| Formula | Symmetry | System | Method | Result |
|---|---|---|---|---|
| AlGa2Sb3 | C222_1 | - | r2SCAN meta-GGA | bulk modulus B0 54 GPa |
| ordered In0.5Al0.5As | Amm2 | on the lattice of InAlSb2 | r2SCAN meta-GGA | average nearest-neighbor distance ⟨dNN⟩ 2.669 angstrom; average of the 5 shortest interatomic distances from the As site 2.844 angstrom |